Computed values

Compound	System	Functional	Remark	Energy relative to AbBcBbA BcCaCcB stacking [meV per unit cell]	Vertical distance between the nearest atomic planes of adjacent layers [Å]
parallel bilayer of MoSi2N4 in AbBcBbA AbBcBbA stacking	stacking notation starts at the bottom, capitals mark anions	r2SCAN+rVV10	not checked against measurements	63.59	3.486